* SiH₄/α-cristobalite SiO₂(101) with 4.9 NH₂ nm⁻², coverage 0.61 per nm², intact: ωB97M-V//r2SCAN+rVV10 (remark: not checked against measurements; the surface is metastable, as it has a lower form) E_ads (negative for stable adsorption) -0.25 eV